Computed values

At the BEEF-vdW level, tetragonal CaTeSe2 (space group P4mm, No. 99) shows a softest optical mode frequency at q = 0 (negative if unstable) of 17.37 cm^-1. According to PET-MAD-S 1.6 (machine-learned potential), monoclinic SrCF (space group C2/m, No. 12) has a softest optical mode frequency at q = 0 (negative if unstable) of 78.96 cm^-1.